{"formula": "Cl-terminated Si0.5Ge0.5(100)-(2×1) with one Cl per dimer atom", "case": "etch step (*Ge)GeCl3 → *GeCl + GeCl2(g) (GeCl2 leaving; once the site has reacted with 2 HCl), the Ge whose bonds of 2.15 Å and 2.49 Å are severed, initially bonded to Cl (2.15, 2.15, 2.16 Å) and Ge (2.49 Å), simulation cell of 1.22 nm²", "xc": "HSE06-D3(BJ)//r2SCAN+rVV10", "remark": "r2SCAN+rVV10 missed its lab check on desorption; includes the strain of a crowded layer; may include the relief of strain in an etched pit; one random arrangement of the alloy", "reaction energy ΔE with the products at infinite separation [eV]": 0.69, "desorption energy of the gas-phase product [eV]": 0.57}
{"formula": "fluorinated anatase TiO2(101) with 5.2 terminal and 5.2 bridging F per nm²", "case": "etch step *TiF + *O + HF(g) + HF(g) → *TiF-F + *O-H + HF(g), where F is shared with Ti (HF splitting its H-F bond over TiF and O, with a second HF as the proton's relay), at a site with one Ti that starts bonded to O at 1.86, O at 1.93, O at 1.93, O at 1.96, O at 2.00 and F at 1.98 Å, 1.16 nm² cell", "xc": "r2SCAN+rVV10", "remark": "not checked against measurements; an adsorbed atom ends beneath the surface", "net energy change from separated reactants to separated products at the best site located [eV]": 0.28}